fluorinated monoclinic HfO2(-111), with 18.3 F per nm², surface F atom (bonded to Hf; 0.5 Å below the adsorbate-free surface's top heavy atom; one of 2 alike) beside intact adsorbed CoCp(CO)2, coverage 0.76 per nm² | PBEsol ΔSCF on r2SCAN+rVV10 geometries (remark: its lab check passed, but had no case like this; the surface is metastable, as it has a lower form; a bond of the surface opens; less sure, as electrons probably drifted into a level that the hole pulls down) | F 1s BE (vs. E_vac of the adsorbate-free surface, one-point calibration to experiment): 691.06 eV